Calculated properties

reaction RuO(PhEt)* → RuO* + PhEt* on Ru(10-11), PhEt: ethylbenzene
functional: r2SCAN+rVV10//rev-vdW-DF2
remark: this method puts whole depositions too far uphill
reaction energy for separately adsorbed reactants and products: -0.33 eV

dissociation of adsorbed H₂ into 2 adsorbed H atoms on Mo(110) at a Br precoverage of 6.2 nm⁻², 1.12 nm² cell
functional: rev-vdW-DF2
remark: not checked against measurements
reaction energy for separately adsorbed reactants and products: -0.94 eV